DFT results

When hexagonal C2 Cs1 N3 (space group P6_3/m) is calculated with DFT (r2SCAN), the computed band gap is 4.01 eV.

We ran DFT (r2SCAN) on orthorhombic Ag2 Ba2 Sn1 (space group Immm) and found that its shear modulus is 17 GPa and its Young's modulus is 45 GPa.

When rhombohedral Ag1 As1 O3 (space group R-3) is calculated with DFT (r2SCAN), the computed band gap is 0.98 eV.

When tetragonal Ag1 In2 Sb1 Te2 (space group I-4m2) (temperature: 300, bands: hse06, doping: 20) is calculated with Boltzmann transport at a constant relaxation time (r2SCAN's bands fitted to HSE06's, with spin-orbit coupling), the peak power factor with holes at 300 K for 10 fs is 4.7 μW/(cm K²), the peak power factor with holes at 300 K for 10 fs along the best axis is 4.9 μW/(cm K²) and the ratio of the best axis's peak power factor with holes at 300 K to the worst axis's at that doping is 1.1.

When orthorhombic Mg5 Pd6 Y1 (space group Cmmm) is calculated with DFT (r2SCAN), the volume is 16.8 Å³/atom.

We ran r2SCAN+rVV10 on the (11-20) surface of CuPt-ordered In2SbAs (space group R3m) and found that its ionization energy is 4.86 eV.

When Ba2LaCu2CoO7 (space group Ima2) is calculated with DFT (r2SCAN), the largest atomic moment is 2.68 μB, the magnetisation is 0.01 T, the size of the spin polarisation at Fermi level is 75 % and the lead of parallel spins over the best other order is -84 meV per magnetic atom.

When a triclinic Au3 N20 O56 Sb1(100) slab (space group P-1) is calculated with r2SCAN+rVV10, the surface energy is 0.21 J/m2.

When monoclinic In2 Li2 Se6 Si1 (space group Cc) is calculated with DFT (r2SCAN), the binding energy of a hydrogen-like donor is 59.9 meV, the orbital radius of a hydrogen-like donor is 12.8 Å and the static permittivity that screens a point charge is 9.5.

We ran r2SCAN+rVV10 on tetragonal Bi2 Ca2 O1 Sr2 (space group I4/mmm) and found that its net magnetic moment is 0.00 μB/atom.

We ran hybrid DFT (HSE06) on orthorhombic Mg3 S1 Se2 (space group Cmc2_1) and found that its net magnetic moment is 0.00 μB/atom.

We ran r2SCAN+rVV10 on cubic Mn1 Rh3 (space group Pm-3m) and found that its net magnetic moment is 0.00 μB/atom.

We ran DFT (r2SCAN) on interstitial Be in Ta3Si (space group P42/n) and found that its binding energy of one added Be atom is -1.57 eV, its volume that one added Be atom takes up is 8.5 Å³ and its change of the cell's net moment with one Be atom added is 0.00 μB.

We ran DFT (r2SCAN) on monoclinic Ba2 O13 Y2 Zn8 (space group Cm) and found that its volume is 14.2 Å³/atom.

When tetragonal Cd1 N4 Zr3 (space group I4/mmm) is calculated with DFT (r2SCAN), the shear modulus is 138 GPa and the Young's modulus is 347 GPa.

When hexagonal Ba1 In2 Pt3 (space group P6/mmm) is calculated with DFT (r2SCAN), the net magnetic moment is 0.00 μB/atom.